Ru2FeAl (Fm-3m) was studied in r²SCAN (remark: metallic, and in good metals electrons carry most of the heat), where its bulk over shear modulus equals 1.78, its longitudinal sound speed equals 6.70 km/s, its transverse sound speed equals 3.79 km/s, its mean sound speed equals 4.22 km/s, its Debye temperature equals 533 K and its minimum lattice thermal conductivity equals 1.4 W/(m K). anti-Ruddlesden-Popper Sr$_4$Sb$_2$O was studied in r2SCAN+rVV10, where its bulk modulus equals 47 GPa. BaDy2O4 (Pnma) was studied in r²SCAN, where its field gradient Vzz (Ba) equals -10.1 ×10²¹ V/m², its field gradient's asymmetry (Ba) equals 0.32, its quadrupole coupling size (Ba) equals 57.4 MHz and its highest NQR line (Ba) equals 29.2 MHz. Within r²SCAN, BaNi2Al2 (P4/nmm) is found to have a mean Bader charge (Ba) of 1.18 e, a mean Bader charge (Ni) of -1.77 e and a mean Bader charge (Al) of 1.18 e. Experimentally, Ca2Mn2(Si4O11(OH)2)(OH)2(H2O)2 (ruizite) has a refractive index of 1.734 (at 589 nm, greatest principal value). Within r2SCAN+U shifted to the HSE06 gap, Ca$_2$Mn$_2$Si$_4$O$_{11}$(OH)$_4$·2H$_2$O (C2) is found to have a refractive index at 589 nm (at 30° from a) of 1.64, a refractive index at 589 nm (along b) of 1.70 and a refractive index at 589 nm (at 29° from c) of 1.70. Within r²SCAN, Zr$_5$Ga$_2$Sb$_2$ (Cmce) is found to have a states at the Fermi level per eV per atom of its element (Zr 4d) of 1.07, a states at the Fermi level per eV per atom of its element (Ga 4s) of 0.010, a states at the Fermi level per eV per atom of its element (Ga 4p) of 0.13, a states at the Fermi level per eV per atom of its element (Sb 5s) of 0.012 and a states at the Fermi level per eV per atom of its element (Sb 5p) of 0.13. Within r²SCAN, La$_2$GaSn (Amm2) is found to have an electrons per atom (filled shells, Ga 4p) of 2.2, a band centre from the Fermi level (filled shells, Ga 4p) of -1.62 eV, an electrons per atom (filled shells, Sn 5s) of 1.3, a band centre from the Fermi level (filled shells, Sn 5s) of -7.29 eV, an electrons per atom (filled shells, Sn 5p) of 2.8 and a band centre from the Fermi level (filled shells, Sn 5p) of -1.99 eV. Cs$_4$AgAuSb$_2$ (C2/m) was studied in r2SCAN+rVV10, where its electrons per atom (filled shells, Sb 5s) equals 1.7, its band centre from the valence band top (filled shells, Sb 5s) equals -8.22 eV, its electrons per atom (filled shells, Sb 5p) equals 4.5 and its band centre from the valence band top (filled shells, Sb 5p) equals -1.13 eV. Fe$_3$Pd$_2$Pt (Cmmm) was studied in r²SCAN, where its states at the Fermi level per eV per atom of its element (Fe 3d) equals 0.79, its states at the Fermi level per eV per atom of its element (Pd 4d) equals 0.17 and its states at the Fermi level per eV per atom of its element (Pt 5d) equals 0.18. CuAlTe2 (Pm) was studied in r2SCAN+rVV10, where its quadrupole coupling size (Al) equals 0.957 MHz and its highest NQR line (Al) equals 0.278 MHz. La$_2$IrCu (P2$_1$/m) was studied in r²SCAN, where its mean Bader charge (La) equals 1.31 e, its mean Bader charge (Ir) equals -1.82 e and its mean Bader charge (Cu) equals -0.80 e. Cs3Ce2DyS6 (C2/m) was studied in r2SCAN+rVV10, where its hole mass (along b) equals 40 m_e and its hole mass (along a) equals 40 m_e.